DFT results

Compound & System & Method & Remark & Oxygen 1s electron binding energy below the Fermi level after calibration against a single experimental peak [eV] \\
\hline
Mo(110)-(2×1) with 0.5 ML of O in threefold hollow sites & surface O atom (bonded to 3 Mo, and to Zr of the adsorbate; 0.1 Å above the adsorbate-free surface's top heavy atom; one of 2 alike) beside intact adsorbed ZrCp(NMe2)3, coverage 0.89 per nm² & PBEsol ΔSCF on r2SCAN+rVV10 geometries & its lab check passed, but had no case like this; at best metastable, as a reacted form is lower & 530.93 \\